Compound & Space group & Theory & Result \\
\hline
LiCu2BP2O8(OH)2 & C2/c & r2SCAN+U & spontaneous magnetization 0.13 T \\
Y$_3$MgRu intermetallic & Fmmm, orthorhombic & r2SCAN & spontaneous magnetization 0.019 T; spin polarization of the density of states at the Fermi level 7 % \\
Na3Cr3USe8 & R-3m & r2SCAN & spontaneous magnetization 0.37 T \\
barium copper molybdenum fluoride (Ba$_2$CuMo$_2$F$_{14}$) & C2/c, monoclinic & r2SCAN+U & spontaneous magnetization 0.12 T \\
magnesium chromium tin chloride (MgCrSnCl$_6$) & Cc, monoclinic & r2SCAN+U+rVV10 & spontaneous magnetization 0.21 T \\
MgZr$_2$Fe intermetallic & P4/mmm, tetragonal & r2SCAN & spontaneous magnetization 0.047 T; spin polarization of the density of states at the Fermi level 0.0 % \\
yttrium rhodium oxide (Y$_6$Rh$_2$O) & P2$_1$/c, monoclinic & r2SCAN & spontaneous magnetization 0.028 T; spin polarization of the density of states at the Fermi level 4 % \\
MnNi2Ga3 & P4/mmm & r2SCAN & spontaneous magnetization 0.49 T; spin polarization of the density of states at the Fermi level 3 % \\
YCo3Ni2 & P6/mmm & r2SCAN & spontaneous magnetization 0.82 T; spin polarization of the density of states at the Fermi level -68 % \\
CrCoIr2 & Pmm2 & r2SCAN & spontaneous magnetization 0.071 T; spin polarization of the density of states at the Fermi level -40 % \\
potassium manganese bromide (KMnBr$_5$) & P$\bar{1}$, triclinic & r2SCAN+U+rVV10 & spontaneous magnetization 0.22 T \\
Rb6TcF12 & P-1 & r2SCAN & spontaneous magnetization 0.074 T; spin polarization of the density of states at the Fermi level -45 % \\
NiAu$_6$Zn intermetallic & P4/mmm, tetragonal & r2SCAN & spontaneous magnetization 0.006 T; spin polarization of the density of states at the Fermi level -3 % \\
Gd$_2$CoSiI$_2$ & P3m1, trigonal & r2SCAN+rVV10 & spontaneous magnetization 0.98 T; spin polarization of the density of states at the Fermi level 46 % \\
potassium copper fluoride (K$_2$CuF$_8$) & C2/m, monoclinic & r2SCAN & spontaneous magnetization 0.069 T \\
Ce$_3$TaO$_6$Br$_3$ & P6$_3$/m, hexagonal & r2SCAN+U & spontaneous magnetization 0.11 T; spin polarization of the density of states at the Fermi level 100 % \\